First-principles data

According to r²SCAN, Cu5 Mg4 Sc1 in #123 has a mean Bader basin volume V$_{Bader}$ of Sc of 11.3 Å3, a mean Bader basin volume V$_{Bader}$ of Mg of 5.9 Å3 and a mean Bader basin volume V$_{Bader}$ of Cu of 24.2 Å3.
At the r²SCAN level, Ga3 Mg2 Zn4 in #2 shows a Zn 3d contribution to N(E$_F$) in states per eV per Zn atom of 0.010, a Ga 4s contribution to N(E$_F$) in states per eV per Ga atom of 0.074 and a Ga 4p contribution to N(E$_F$) in states per eV per Ga atom of 0.36.
At the r2SCAN+rVV10 shifted to the HSE06 gap level, Cl6 Er1 Mg1 Rb1 in #163 shows a refractive index perpendicular to the c axis at 589 nm of 1.65 and an index of refraction along c at a wavelength of 589 nm of 1.64.
At the r2SCAN+rVV10 level, As1 Cd1 In1 S1 in #160 shows a bulk modulus B$_0$ of 61 GPa.
According to r2SCAN+rVV10, Bi2 Ca1 Eu1 Rb2 in #115 has a Eu spin moment magnitude (with SOC) of 6.91 Bohr magnetons.
At the r²SCAN level, Hf2 Ir3 Pt3 in #47 shows an ε$_2$ at 3 eV excluding the intraband (Drude) term of 30 and an ε$_2$ at 5 eV excluding the intraband (Drude) term of 13.
At the r²SCAN level, NaBa2TcN4 in Pmmn shows a mean Bader basin volume V$_{Bader}$ of Na of 9.8 Å3, a mean Bader basin volume V$_{Bader}$ of Ba of 26.5 Å3, a mean Bader basin volume V$_{Bader}$ of Tc of 12.4 Å3 and a mean Bader basin volume V$_{Bader}$ of N of 18.9 Å3.
According to r2SCAN+rVV10, NiZrSnSe3 in Cmcm has a reflectivity at 450 nm of 40 %, a reflectivity at 550 nm of 44 %, a reflectivity at 633 nm of 49 % and a reflectivity at 650 nm of 50 %.
At the r²SCAN level, La1 Sn2 Zn2 in #139 shows a plasma energy of 5.48 eV, a Fermi velocity v$_F$ (rms) of 10.7 ×10⁵ m/s, a figure of merit ρ$_{0λ}$ of 18.0 ×10⁻¹⁶ Ω m², a min. plasma freq. of 1.78 eV, a largest intraband plasma frequency of 6.59 eV and a figure of merit ρλ along the optimal transport axis of 12.5 ×10⁻¹⁶ Ω m².
According to r²SCAN, Be4 K1 O7 Sb1 in #186 has a modulus of the antimony nuclear quadrupole coupling e²Qq/h of 3.61 MHz and a highest-frequency Sb NQR line of 1.08 MHz.
At the r2SCAN+rVV10 shifted to the HSE06 gap level, C$_8$H$_5$NOS$_2$ in #33 shows a direct absorption onset at α = 1 μm⁻¹ of 3.67 eV, a calculated E$_{onset}$ − E$_g$ of 0.02 eV, a direct absorption onset at α = 10 μm⁻¹ of 3.72 eV, an optical absorption coefficient for vertical transitions at a wavelength of 589 nm of 0.00 per μm and an ideal solar cell efficiency for a 0.5 μm thick absorber with direct absorption only of 0.6 %.
According to r²SCAN, Mg5 Ru1 in #12 has a shear modulus of 35.4 GPa, a tensile modulus of 86.8 GPa, a Poisson's coefficient ν of 0.23, a theoretical density of 3.19 g/cm3, a modulus of hydrostatic compression of 51.0 GPa and an A$_U$ of 2.4.